DFT results

compound; symmetry; case; functional; remark; surface energy [J m-2]
Ta3Mo; P21/m; (100) surface, 10.6 Å film; HSE; doubtful: it includes the strain energy of another functional's geometry; 3.14
Hf2N6NbSc3; #12; (010) slab, 14.1 Å thin film; HSE; doubtful: it includes the strain energy of another functional's geometry; 3.05
Au2MgYZn2; #164; (11-20) slab, 6.7 Å thin film; HSE; doubtful: it includes the strain energy of another functional's geometry; 1.19
K2Li2SnTe4; #42; (110) slab, 8.6 Å thin film; MACE-MPA-0+D3(BJ) (machine-learned potential); -; 0.31
Ba6NiCu; P-31c; (10-10) surface, 13.2 Å film; SevenNet-l3i5 (machine-learned potential); -; 0.11
Cr2Ta2C3; C2/m; (001) surface, 9.7 Å film; r²SCAN; doubtful; 1.93
PtSi2; #58; (100) slab, 11.3 Å thin film; HSE; doubtful: it includes the strain energy of another functional's geometry; 2.13
Pt2Pd2Ni5; C2/m; (100) surface, 20.8 Å film; HISS; doubtful: it includes the strain energy of another functional's geometry; 1.40
KSnH; Ama2; (100) surface, 11.7 Å film; GGA-PBEsol; -; 0.45
ZrTiZnGa; I-4m2; (100) surface, 4.1 Å film; r2SCAN+D3(BJ)-ATM; -; 1.89
SrRuSi2; P21/m; (100) surface, 9.0 Å film; PET-OMAD-S (machine-learned potential); -; 1.05
AgAuMn; #107; (110) slab, 11.8 Å thin film; GGA-PBEsol; -; 1.24
NbSn2; #139; (100) slab, 9.1 Å thin film; r²SCAN; -; 1.58
Cl6SrTh; #148; (10-10) slab, 9.8 Å thin film; PET-OMat-S+D3(BJ) (machine-learned potential); -; 0.37
CoRh8; #139; (100) slab, 8.0 Å thin film; MACE-MPA-0 (machine-learned potential); not the ground state; 2.47
ordered In0.2Al0.8Sb; #119; (100) slab, 6.6 Å thin film; r²SCAN; -; 0.63
La5YSb6; C2/m; (010) surface, 6.8 Å film; PET-OMAD-S (machine-learned potential); -; 0.81
Rh4Ru; #87; (001) slab, 3.8 Å thin film; rVV10; doubtful: it includes the strain energy of another functional's geometry; 2.78
CsS2Yb; #166; (11-20) slab, 4.0 Å thin film; HSE12s; doubtful: it includes the strain energy of another functional's geometry; 0.34
BTeZr2; #194; (11-20) slab, 7.2 Å thin film; HSE; doubtful: it includes the strain energy of another functional's geometry; 1.83
AuPt2Zn6; #12; (001) slab, 15.7 Å thin film; HSE12s; doubtful: it includes the strain energy of another functional's geometry; 1.07
ordered Rb0.5K0.5CdAs; #164; (11-20) slab, 6.8 Å thin film; HSE; -; 0.45
Pt2SnY2; #127; (100) slab, 7.6 Å thin film; HISS+SOC; doubtful: it includes the strain energy of another functional's geometry; 1.50
Nb5Pd2; #139; (100) slab, 6.6 Å thin film; rev-vdW-DF2; doubtful: it includes the strain energy of another functional's geometry; 2.67